formula; system; theory; remark; E_seg vs. substitutional solute in bulk RuAl (E_seg < 0: segregation favored) [eV]
P substituting for Al at the Σ3 (111)[1-10] symmetric tilt grain boundary in CsCl-type RuAl; substituting on the most compressed Al site, one solute atom per 0.62 nm²; r2SCAN; not checked against measurements; -0.14